Simulation summary

When K₂NaBi (P6₃/mmc, No. 194) is calculated with r2SCAN, the E_f is -0.53 eV atom⁻¹.

When In4AlPBi4 (I-4m2) is calculated with PBEsol, the E_f is 0.06 eV atom⁻¹.